Hf_Nb substitutional defect in amorphous NbN (avg. over sites) was studied in PBEsol on r2SCAN geometries (remark: not checked against measurements; a learned potential made the glass; sites were chosen for an easy hop of the host's atom), where its E_b(solute–V_Nb), neighbouring pair, positive for attraction equals 0.06 eV, its hopping barrier to a neighbouring vacant Nb site equals 1.29 eV and its ΔQ relative to Nb self-diffusion (ΔE_m − E_b, vacancy mechanism, E_b > 0 for attraction) equals -0.30 eV.
Within r²SCAN, Pd_Nb substitutional defect in amorphous NbN (avg. over sites) (remark: not checked against measurements; a learned potential made the glass; sites were chosen for an easy hop of the host's atom) is found to have an E_b(solute–V_Nb), neighbouring pair, positive for attraction of -0.31 eV.